Simulation summary

With DFT (r2SCAN), we obtain for Mn substituting for Si (site 2 of 5) in 15R-SiC [R3m] (1 in 20) a lattice parameter a of 3.086 Å, a lattice parameter c of 37.85 Å, a mean dopant–neighbour distance over the 4 closest atoms of 1.964 Å and a ΔV/V (per-atom volumes) of 0.709 %. Calculations on Al2GaN5Sc2 [#22] with hybrid DFT (HSE06) yield a lattice parameter a of 4.584 Å, a lattice constant b of 4.583 Å, a lattice parameter c of 23.08 Å, a density ρ of 3.886 g cm⁻³, an average nearest-neighbor distance of 1.970 Å and a mean interatomic distance between scandium and its 4 nearest neighbouring atoms of 2.078 Å. With DFT-PBEsol, we obtain for a (110) film of ScPtAgZn (about 9 Å thick) a lattice parameter a of 4.506 Å, a lattice constant b of 6.372 Å, an average nearest-neighbor distance of 2.620 Å and a thickness between the outermost atoms of 8.195 Å. Calculations on PbSeSnTe [#10] with DFT (r2SCAN) yield a lattice parameter a of 7.685 Å, a lattice constant b of 4.435 Å, a lattice parameter c of 7.694 Å and a lattice angle β of the conventional cell of 109.4 °.